Computed values

Task: estimate the HSE result for ReVO$_{6}$ in C2.
Answer: theoretical direct gap E$_{g}$^dir 3.27 eV and crystallographic density D$_{x}$ 5.21 g/cm3

Q: What does r²SCAN+rVV10 give for GaCsS$_{2}$-mC16?
A: The static dielectric constant ε$_{0}$ is 7.2.